Calculated properties

According to PET-OMAD-S (machine-learned potential), Zr3TiC2Sn2 (space group P3m1) has a lowest zone-center optical phonon frequency (negative if imaginary) of 63.13 cm^-1.

At the evGW0@PBEsol level, Ga3Al3Sb2PAs3 (space group Cm) (+3% uniaxial strain along [100], other dimensions held) shows a calculated Eg of 1.35 eV.

According to MACE-MPA-0 (machine-learned potential), the Cr-Ni-Al compound CrNi2Al3 (space group P4/mmm) (+1% biaxial strain in the (001) plane) (remark: not the ground state) has an atomic volume of 12.7 A^3/atom.

According to hybrid DFT (HSE06), lanthanum yttrium oxide (LaYO3) (space group P-6m2) (+1.6% biaxial strain in the (0001) plane) has an ε⊥ (normal to the (0001) plane) of -0.417 %.

According to hybrid DFT (HSE06), the Zr-Pd-Au-Al compound Zr2PdAu3Al2 (space group P3m1) has an atomic volume of 18.0 A^3/atom.

At the r²SCAN+rVV10 level, Hf2V6SiGe3 (space group C2) shows a R at 589 nm of 54.86 %, a RI at 589 nm of 3.308, a RI at 193 nm of 1.966 and a k at 193 nm of 2.287.

According to DFT-PBEsol, barium lanthanum titanium nitride (BaLaTi2N5) (space group P4/mmm) has an atomic volume of 13.9 A^3/atom.

At the hybrid DFT (HSE06) level, yttrium niobium vanadium oxide (Y2NbVO8) (space group I-4m2) (+0.5% biaxial strain in the (110) plane) shows an a of 7.174 angstrom, a c of 6.493 angstrom, a mass density of 4.469 g/cm^3, a mean nearest-neighbour distance of 1.855 angstrom, a shortest center-to-vertex distance in the Nb coordination polyhedron of 1.831 angstrom and a first-shell Nb bond distance (max.) of 1.831 angstrom.

According to PBEsol+D3, MgHgGe2P4 (space group I-4) (-2.4% uniaxial strain along [001]) (remark: doubtful) has a me* of 0.15 m_0.

According to DFT-PBEsol, iron oxide (Fe4O5) (space group Cmcm) (remark: not the ground state) has a calculated Eg of 0.00 eV.

According to DFT (r2SCAN), AgPbSeF (space group P4/nmm) (+2% biaxial strain in the (001) plane, other dimensions held) has a hole conductivity effective mass (directional harmonic mean) of 0.686 m_0, a strain energy Es of 6.576 meV/atom and an average in-plane normal stress (+ tensile, − compressive) of 2.729 GPa.

At the SevenNet-l3i5 (machine-learned potential) level, nickel platinum selenide (NiPt3Se4) (space group Fmmm) (remark: without LO-TO splitting) shows a highest-frequency Γ mode without LO–TO splitting of 267 cm^-1.

According to DFT-PBEsol, beta-quartz SiO2 has an energy relative to the P41212 phase of 6.93 meV/atom.

According to OFR2, gold tin antimonide (AuSn2Sb3) (space group Cm) (Imm2 order) has a calculated Eg of 0.00 eV.

According to MACE-MPA-0 (machine-learned potential), ZrMn2Ga3 (space group P4/mmm) (remark: doubtful: it relaxed to a cell whose proportions differ from the given one's by over 8%) has an atomic volume of 15.5 A^3/atom.

At the AK13 level, Cs2Sr2STe2 (space group C2/m) shows a me* of 2.19 m_0.

According to hybrid DFT (HSE06), Cd3Sn3S4Se2 (space group C2/m) (remark: doubtful: it includes the strain energy of another functional's geometry) has an E_form of -0.45 eV per atom.

At the revTPSS level, Sc5SiSe4S (space group C2/m) shows a calculated Eg of 0.00 eV.

At the DFT-PBEsol level, C54 RuAl2 shows an E_form of -0.69 eV per atom.

According to MS1, cobalt gold gallium antimonide (Co2Au2GaSb) (space group P-6m2) (remark: doubtful: it includes the strain energy of another functional's geometry) has an E_form of 0.13 eV per atom.

According to PET-OMat-S (machine-learned potential), hafnium zirconium niobium nitride (Hf2Zr2NbN5) (space group R-3m) has a lowest zone-center optical phonon frequency (negative if imaginary) of 80.14 cm^-1.

At the r²SCAN+SOC level, the Nb-Mn-Mg compound Nb6MnMg (space group Pm-3) (remark: doubtful) shows a density of states within about 0.2 eV of the Fermi energy of 0.714 states/eV per atom.

According to PBEsol+D3(BJ)+SOC, SiS2 (space group I4/mcm) has a me* of 0.79 m_0.

According to HSE03, the Ti-Nb-Mn compound TiNbMn4 (space group P-3m1) has a density of states within about 0.4 eV of the Fermi energy of 0.942 states/eV per atom.